Computed values

## orthorhombic AgLa (Cmcm, orthorhombic)
DFT-r2SCAN results
NN Ag–Ag separation: 2.98 Å
NN La–Ag separation: 3.21 Å

## RbTl2PuI6 (R3)
r2SCAN+rVV10 results
NN Pu–I separation: 3.10 Å
NN Tl–I separation: 3.42 Å
NN Rb–I separation: 3.53 Å